DFT-PBEsol run on Hf3S [P6322] finished: mass density = 11.69 g/cm3, mean distance to the closest neighbouring atom = 2.421 Å, lattice parameter along the a axis = 5.776 Å, unit cell dimension c = 5.583 Å, mean bond length between the Hf site and its 2 nearest neighbours = 2.421 Å
WC run on Bi2Si3Se9 [P63/m] finished: calculated Eg = 1.31 eV